Computed values

formula, space group, system, method, remark, result
non-crystalline In–Ga–Zn oxide with [In]:[Ga]:[Zn] = 1:1:2, -, nearest metal to an H on metal at an O vacancy holding one H (charge -1; with two electrons trapped on metals), HSE06 ΔSCF on r²SCAN geometries, "not checked against measurements; a learned potential made the glass; without the cell's charged background, about 0.2 eV higher per unit of positive charge; most sites may ionize in a larger cell; some sites include a lasting rearrangement of the glass; most sites are probably less stable than at charge +1", "Ga 2p XPS binding-energy shift from the element's average in the defect-free film (mean over 5 Ga-occupied sites) -0.10 eV; lower end of the range of Ga 2p binding-energy shifts ΔEb at 5 Ga sites (zero at the Ga mean of the film without defects) -0.34 eV; maximum ΔEB(Ga 2p) over 5 Ga-occupied sites, referenced to the mean for Ga in the defect-free film 0.39 eV"
amorphous InGaZnO4 of low density (4.75 g/cm³), -, "Ga atom (neighbours O at 1.81, 1.81 and 1.85 Å; H at 1.65 Å; nearest metal In at 2.95 Å; 1.65 Å from the defect) at an O vacancy holding one H (charge -1; as H on metal; the missing O was bonded to 2 In and 1 Ga; nearest metals Ga at 1.9 Å, In at 2.0 Å, In at 3.1 Å, Zn at 3.1 Å and In at 3.8 Å)", r²SCAN ΔSCF, "not checked against measurements; a learned potential made the glass; it may ionize in a larger cell; metals trap two of the electrons, and in HSE06 such forms are almost never as stable as charge +1; without the cell's charged background, about 0.2 eV higher per unit of positive charge", Ga 2p BE shift vs. mean Ga BE of the defect-free film 0.20 eV
a-Ga2O3, -, "Ga atom (neighbours O at 1.89, 1.92 and 1.97 Å; H at 1.55 Å; nearest metal Ga at 3.12 Å; 1.55 Å from the defect) at interstitial H (charge -1; as H on metal; nearest metals Ga at 1.6 Å, Ga at 2.4 Å, Ga at 2.6 Å, Ga at 2.9 Å and Ga at 2.9 Å)", LAK ΔSCF on r²SCAN geometries, "not checked against measurements; a learned potential made the glass; the structure isn't a minimum in HSE06; usually not the lowest form at this charge; without the cell's charged background, about 0.2 eV higher per unit of positive charge", Ga 2p BE shift vs. mean Ga BE of the defect-free film -0.27 eV
non-crystalline In–Ga–Zn oxide with [In]:[Ga]:[Zn] = 2:1:1, -, "Ga atom (with a share of the trapped electrons; neighbours O at 1.86 and 1.90 Å; H at 1.99 Å; nearest metal Ga at 2.48 Å; 1.99 Å from the defect) at an O vacancy holding one H (charge -1; as H on metal; the missing O was bonded to 1 In, 1 Ga and 1 Zn; nearest metals Zn at 1.9 Å, In at 2.2 Å, Ga at 2.4 Å, Ga at 3.0 Å and Ga at 3.4 Å)", r²SCAN ΔSCF, "not checked against measurements; a learned potential made the glass; metals trap two of the electrons, and in HSE06 such forms are almost never as stable as charge +1; includes a lasting rearrangement of the glass; without the cell's charged background, about 0.2 eV higher per unit of positive charge", Ga 2p BE shift vs. mean Ga BE of the defect-free film 0.02 eV
amorphous oxide of In and Ga in the atomic ratio 2:1, -, "Ga atom (with a share of the trapped electrons; neighbours O at 1.84, 1.90 and 1.96 Å; nearest metal In at 2.68 Å; 4.01 Å from the defect) at interstitial H (charge -1; as a hydroxyl; nearest metals In at 2.5 Å, Ga at 2.5 Å, In at 2.6 Å, In at 2.6 Å and In at 2.9 Å)", LAK ΔSCF on r²SCAN geometries, "not checked against measurements; a learned potential made the glass; it may ionize in a larger cell; metals trap two of the electrons, and in HSE06 such forms are almost never as stable as charge +1; includes a lasting rearrangement of the glass; without the cell's charged background, about 0.2 eV higher per unit of positive charge", Ga 2p BE shift vs. mean Ga BE of the defect-free film -0.61 eV
amorphous oxide of In and Ga in the atomic ratio 3:1, -, "Ga atom (neighbours O at 1.82, 1.87, 2.06 and 2.34 Å; H at 1.55 Å; nearest metal Ga at 2.87 Å; 1.55 Å from the defect) at an O vacancy holding two H (charge 0; as two H on metals; the missing O was bonded to 1 In and 2 Ga; nearest metals Ga at 1.9 Å, Ga at 2.0 Å, In at 2.3 Å, In at 3.2 Å and Ga at 3.2 Å)", LAK ΔSCF on r²SCAN geometries, not checked against measurements; a learned potential made the glass, Ga 2p BE shift vs. mean Ga BE of the defect-free film 0.05 eV
amorphous oxide of Ga and Zn in the atomic ratio 1:2, -, "Ga atom (with a share of the trapped electrons; neighbours O at 1.82, 2.00 and 2.01 Å; H at 2.18 Å; nearest metal Ga at 2.46 Å; 1.61 Å from the defect) at an O vacancy holding one H (charge -1; as H on metal; the missing O was bonded to 2 Ga and 1 Zn; nearest metals Ga at 1.6 Å, Ga at 1.7 Å, Zn at 2.1 Å, Zn at 2.6 Å and Zn at 3.5 Å)", r²SCAN ΔSCF, "not checked against measurements; a learned potential made the glass; metals trap two of the electrons, and in HSE06 such forms are almost never as stable as charge +1; without the cell's charged background, about 0.2 eV higher per unit of positive charge", Ga 2p BE shift vs. mean Ga BE of the defect-free film -0.22 eV
Al2O3/Al0.25Ga0.75N(0001) stack, -, Ga atom (bonded to 3 N at 1.98 to 2.11 Å and 1 Ga at 2.68 Å; 1.8 Å from the defect's centre; 5.9 Å into the Al0.25Ga0.75N from the interface at the Ga face (0001) of Al0.25Ga0.75N) at an N vacancy (charge -1; 6.1 Å into the Al0.25Ga0.75N from the interface at the N face (000-1) of Al0.25Ga0.75N) in a stack, PBEsol ΔSCF on HSE06 geometries, atoms' shifts narrowly missed their lab check; one small model of the interface; the glass has partly ordered, "Ga 2p chemical shift relative to the same atom in the absence of the defect -0.84 eV; Ga 2p chemical shift due to initial-state effects, relative to the same atom in the defect-free system -0.30 eV; final-state component of the Ga 2p CLS vs. the same atom in the defect-free cell -0.54 eV"
cation-terminated In0.5Ga0.5As(001) capped with Al2O3, -, "Ga atom (bonded to 1 H at 1.55 Å, 1 O at 1.91 Å and 2 As at 2.46 to 2.58 Å; 0.5 Å into the In0.5Ga0.5As from the interface) in a stack", HSE06 ΔSCF, atoms' shifts narrowly missed their lab check; one small model of the interface; the alloy is an ordered stand-in, Ga 2p BE shift (reference: mean peak position inside the In0.5Ga0.5As) 0.02 eV
non-crystalline In–Ga–Zn oxide with [In]:[Ga]:[Zn] = 1:4:1, -, "Ga atom (neighbours O at 1.86, 1.90, 1.94 and 2.10 Å; H at 1.67 Å; nearest metal Ga at 2.99 Å; 1.67 Å from the defect) at an O vacancy holding two H (charge +2; as one H on metal and a hydroxyl; the missing O was bonded to 1 In and 2 Ga; nearest metals Ga at 1.6 Å, Ga at 2.0 Å, In at 2.6 Å, Ga at 3.2 Å and Ga at 3.3 Å)", r²SCAN ΔSCF, "not checked against measurements; a learned potential made the glass; without the cell's charged background, about 0.2 eV higher per unit of positive charge", Ga 2p BE shift vs. mean Ga BE of the defect-free film -0.02 eV
wurtzite gallium nitride, "P63mc, #186", "Mg-for-Ga substitution complexed with the N vacancy (MgGa–VN), charge +2, atom: Ga with 3 N at 1.87 Å, 2.3 Å from the defect", PBEsol ΔSCF on r²SCAN geometries, "such values missed their lab check, which had only other elements", binding-energy shift of the Ga 2p photoemission peak from its position in the defect-free material 1.59 eV
amorphous In-Ga-Zn oxide (In:Ga:Zn = 4:2:3), -, "Ga atom (neighbours O at 1.82, 1.91 and 1.95 Å; H at 1.57 Å; nearest metal Zn at 2.97 Å; 1.57 Å from the defect) at an O vacancy holding one H (charge -1; as H on metal; the missing O was bonded to 1 In, 1 Ga and 1 Zn; nearest metals Zn at 1.8 Å, In at 1.8 Å, In at 2.8 Å, In at 2.9 Å and Ga at 3.1 Å)", r²SCAN ΔSCF, "not checked against measurements; a learned potential made the glass; metals trap two of the electrons, and in HSE06 such forms are almost never as stable as charge +1; without the cell's charged background, about 0.2 eV higher per unit of positive charge", Ga 2p BE shift vs. mean Ga BE of the defect-free film 0.07 eV
non-crystalline In–Ga–Zn oxide with [In]:[Ga]:[Zn] = 2:2:1, -, "Ga atom (neighbours O at 1.80, 1.83, 1.85 and 1.90 Å; nearest metal Ga at 3.00 Å), defect-free, quenched sample 4", LAK ΔSCF on r²SCAN geometries, not checked against measurements; a learned potential made the glass, Ga 2p BE shift vs. mean Ga BE of the defect-free film -0.09 eV
amorphous oxide of In and Ga in the atomic ratio 1:1, -, "Ga atom (neighbours O at 1.82, 1.85, 1.86 and 1.90 Å; nearest metal In at 3.00 Å), defect-free, quenched sample 4", r²SCAN ΔSCF, not checked against measurements; a learned potential made the glass, Ga 2p BE shift vs. mean Ga BE of the defect-free film 0.30 eV
diamond cubic Si, Fd-3m, "Ga on Si's site next to interstitial Cu, charge 0, atom: Ga with 4 Si at 2.33 to 2.45 Å and 1 Cu at 2.39 Å, part of the defect", PBEsol ΔSCF on r²SCAN geometries, "such values missed their lab check, which had only other elements; one k-point can split like atoms by about 0.3 eV", Ga 2p XPS chemical shift vs. Ga on the Si site (q = -1) 0.59 eV
non-crystalline In–Ga–Zn oxide with [In]:[Ga]:[Zn] = 3:1:1, -, "Ga atom (with a share of the trapped electrons; neighbours O at 1.87, 1.94 and 2.11 Å; nearest metal Zn at 2.33 Å; 1.09 Å from the defect) at an O vacancy holding one H (charge -1; as H on metal; the missing O was bonded to 2 In and 1 Zn; nearest metals Ga at 1.1 Å, Zn at 1.8 Å, Zn at 2.0 Å, In at 3.3 Å and Zn at 3.4 Å)", HSE06 ΔSCF on r²SCAN geometries, "not checked against measurements; a learned potential made the glass; it may ionize in a larger cell; metals trap two of the electrons, and in HSE06 such forms are almost never as stable as charge +1; without the cell's charged background, about 0.2 eV higher per unit of positive charge", Ga 2p BE shift vs. mean Ga BE of the defect-free film -0.35 eV
amorphous oxide of In and Ga in the atomic ratio 1:2, -, "Ga atom (neighbours O at 1.83, 1.93, 1.93 and 2.34 Å; H at 1.53 Å; nearest metal Ga at 3.00 Å; 1.53 Å from the defect) at an O vacancy holding one H (charge -1; as H on metal; the missing O was bonded to 1 In and 3 Ga; nearest metals In at 2.0 Å, Ga at 2.1 Å, Ga at 2.2 Å, Ga at 2.4 Å and Ga at 3.2 Å)", HSE06 ΔSCF on r²SCAN geometries, "not checked against measurements; a learned potential made the glass; metals trap two of the electrons, and in HSE06 such forms are almost never as stable as charge +1; without the cell's charged background, about 0.2 eV higher per unit of positive charge", Ga 2p BE shift vs. mean Ga BE of the defect-free film -0.56 eV
non-crystalline In–Ga–Zn oxide with [In]:[Ga]:[Zn] = 1:3:2, -, "Ga atom (neighbours O at 1.83, 1.85, 1.97 and 2.23 Å; H at 1.56 Å; nearest metal Zn at 3.02 Å; 1.56 Å from the defect) at an O vacancy holding two H (charge 0; as two H on metals; the missing O was bonded to 2 Ga and 1 Zn; nearest metals Ga at 1.9 Å, Ga at 2.0 Å, Zn at 2.2 Å, Ga at 3.1 Å and Ga at 3.2 Å)", LAK ΔSCF on r²SCAN geometries, not checked against measurements; a learned potential made the glass, Ga 2p BE shift vs. mean Ga BE of the defect-free film -0.36 eV
amorphous In-Ga-Zn oxide (In:Ga:Zn = 1:3:6), -, "Ga atom (neighbours O at 1.82, 1.87, 1.92 and 2.06 Å; H at 1.71 Å; nearest metal Zn at 2.92 Å; 1.71 Å from the defect) at interstitial H (charge -1; as H on metal; nearest metals Ga at 1.7 Å, Zn at 1.8 Å, Ga at 2.2 Å, Ga at 2.6 Å and In at 3.5 Å)", HSE06 ΔSCF on r²SCAN geometries, "not checked against measurements; a learned potential made the glass; usually not the lowest form at this charge; without the cell's charged background, about 0.2 eV higher per unit of positive charge", Ga 2p BE shift vs. mean Ga BE of the defect-free film -0.40 eV
amorphous SiO2 film on a β-Ga2O3(-201) substrate, -, Ga atom (bonded to 6 O at 1.87 to 2.12 Å; 2.5 Å into the β-Ga2O3 from the interface) in a stack, r²SCAN ΔSCF on HSE06 geometries, atoms' shifts narrowly missed their lab check; one small model of the interface, Ga 2p binding energy shift with respect to the average peak position within the β-Ga2O3 -0.16 eV
zincblende gallium arsenide, "F-43m, #216", "F-for-As substitution (FAs), charge 0, atom: Ga with 1 F at 2.02 Å and 3 As at 2.41 to 2.49 Å, 2.0 Å from the defect", HSE06 ΔSCF on r²SCAN geometries, "such values missed their lab check, which had only other elements; one k-point can split like atoms by about 0.3 eV", binding-energy shift of the Ga 2p photoemission peak from its position in the defect-free material 0.56 eV
amorphous oxide of Ga and Zn in the atomic ratio 2:1, -, "Ga atom (neighbours O at 1.82, 1.85, 1.86 and 1.86 Å; nearest metal Zn at 2.93 Å), defect-free, quenched sample 1", r²SCAN ΔSCF, not checked against measurements; a learned potential made the glass, Ga 2p BE shift vs. mean Ga BE of the defect-free film -0.49 eV
SiO2/GaN stack with interfaces on the polar GaN faces, -, Ga atom (bonded to 3 N at 1.98 to 2.01 Å; 0.0 Å from the defect's centre; 0.6 Å into the GaN from the interface at the Ga face (0001) of GaN) at a Ga dangling bond (backed by three N) (charge 0; spin moment 1 μB; 0.6 Å into the GaN from the interface at the Ga face (0001) of GaN) in a stack, HSE06 ΔSCF, atoms' shifts narrowly missed their lab check; one small model of the interface; the mean of any spin-split line, Ga 2p binding energy minus its average over interior sites of the GaN without the defect -0.32 eV
non-crystalline In–Ga–Zn oxide with [In]:[Ga]:[Zn] = 2:3:1, -, metal with a share of the trapped electrons at interstitial H (charge -1; with two electrons trapped on metals), r²SCAN ΔSCF, "not checked against measurements; a learned potential made the glass; without the cell's charged background, about 0.2 eV higher per unit of positive charge; some sites may ionize in a larger cell; some sites include a lasting rearrangement of the glass; most sites are probably less stable than at charge +1", "Ga 2p XPS binding-energy shift from the element's average in the defect-free film (mean over 7 Ga-occupied sites) -0.64 eV; lower end of the range of Ga 2p binding-energy shifts ΔEb at 7 Ga sites (zero at the Ga mean of the film without defects) -0.84 eV; maximum ΔEB(Ga 2p) over 7 Ga-occupied sites, referenced to the mean for Ga in the defect-free film -0.29 eV"
pseudomorphic Al0.5Ga0.5N on GaN(0001), -, Ga atom (bonded to 4 N at 1.96 to 1.97 Å; 6.0 Å into the Al0.5Ga0.5N from the interface at the N face (000-1) of GaN) in a stack, PBEsol ΔSCF on HSE06 geometries, atoms' shifts narrowly missed their lab check; one small model of the interface; the alloy is an ordered stand-in; includes this model's interface dipole, "Ga 2p BE shift (reference: mean peak position inside the GaN) 0.19 eV; Ga 2p BE shift due to initial-state effects, relative to the average BE inside the GaN 0.13 eV; final-state (relaxation) component of the Ga 2p chemical shift referenced to the mean peak position inside the GaN 0.06 eV"